Simulation summary

B2GP-PLYP-D3(BJ)//ωB97X-D3(BJ) predicts that gaseous WSF2 (name: difluorosulfidotungsten) has an electronic energy of the triplet state with respect to the singlet state of 0.36 eV.

PBE0-D3(BJ)//ωB97X-D3(BJ) predicts that gaseous Fe(CO)2(NO)⁻ (singlet, anion of: dicarbonyl(nitrosyl)iron) (remark: the triplet is spin-contaminated, so the true gap may differ much; a ground state's spin is unsure) has an electronic energy of the triplet state with respect to the singlet state of 0.20 eV.

B2GP-PLYP-D3(BJ)//ωB97X-D3(BJ) gives gaseous IrCl2Br2⁺ (singlet, cation of: dibromodichloroiridium) an electronic energy of the triplet state with respect to the singlet state of 0.42 eV.

B2GP-PLYP-D3(BJ)//ωB97X-D3(BJ) predicts that gaseous Rh(C2H4)(CO)⁺ (singlet, cation of: carbonyl(ethylene)rhodium) (remark: a ground state's spin is unsure) has an electronic energy of the triplet state with respect to the singlet state of 0.34 eV.

r2SCAN-D4//ωB97X-D3(BJ) gives gaseous La(iPr-fmd)2⁻ (singlet, anion of: bis(N,N'-diisopropylformamidinato)lanthanum) an electronic energy of the triplet state with respect to the singlet state of 0.09 eV.

ωB97M-V//ωB97X-D3(BJ) predicts that gaseous Rh(MeCp)(C2H4) (name: (ethylene)(methylcyclopentadienyl)rhodium) has an electronic energy of the triplet state with respect to the singlet state of 0.38 eV.

B2GP-PLYP-D3(BJ)//ωB97X-D3(BJ) predicts that gaseous MoO2(OEt)⁻ (singlet, anion of: ethoxodioxomolybdenum) has an electronic energy of the triplet state with respect to the singlet state of 0.36 eV.

ωB97M-V//ωB97X-D3(BJ) gives gaseous RuCl2Br2 (name: dibromodichlororuthenium) an electronic energy of the triplet state with respect to the singlet state of 0.26 eV and a singlet → quintet electronic energy change ΔE of 0.33 eV.

ωB97M-V//ωB97X-D3(BJ) predicts that gaseous Mo(CO)2(NO)⁻ (singlet, anion of: dicarbonyl(nitrosyl)molybdenum) has an electronic energy of the triplet state with respect to the singlet state of 0.22 eV.

PBE0-D3(BJ)//ωB97X-D3(BJ) predicts that gaseous OsOF⁺ (singlet, cation of: fluorooxoosmium) (remark: a ground state's spin is unsure) has an electronic energy of the triplet state with respect to the singlet state of -0.02 eV.

r2SCAN-D4//ωB97X-D3(BJ) gives gaseous VI4⁺ (singlet, cation of: vanadium tetraiodide) an electronic energy of the triplet state with respect to the singlet state of 0.94 eV.

B2GP-PLYP-D3(BJ)//ωB97X-D3(BJ) gives gaseous HfCpF2⁻ (singlet, anion of: (cyclopentadienyl)difluorohafnium) an electronic energy of the triplet state with respect to the singlet state of 0.68 eV.

B2GP-PLYP-D3(BJ)//ωB97X-D3(BJ) predicts that gaseous AlO2⁺ (singlet, rearranged, cation of: aluminium dioxide) (remark: a ground state's spin is unsure) has an electronic energy of the triplet state with respect to the singlet state of 0.03 eV.

PBE0-D3(BJ)//ωB97X-D3(BJ) predicts that gaseous HfCp(NH2) (name: amido(cyclopentadienyl)hafnium) has an electronic energy of the triplet state with respect to the singlet state of 0.09 eV.

B2GP-PLYP-D3(BJ)//ωB97X-D3(BJ) predicts that gaseous Ir(iPr-amd) (name: (N,N'-diisopropylacetamidinato)iridium) has an electronic energy of the triplet state with respect to the singlet state of 0.43 eV.

PBE0-D3(BJ)//ωB97X-D3(BJ) predicts that gaseous Ta(NtBu)(NMe2) (name: (tert-butylimido)(dimethylamido)tantalum) has an electronic energy of the triplet state with respect to the singlet state of 0.37 eV.